Simulation summary

NbW$_3$Mo$_2$ (Imma, #74) by r2SCAN => density of states within about 0.4 eV of the Fermi energy 0.430 states/eV per atom
WRh$_3$ (P6$_3$/mmc, #194), point defect Re$_\text{W}$, 25% Re doping by PBEsol => density of states within about 0.4 eV of the Fermi energy 0.763 states/eV per atom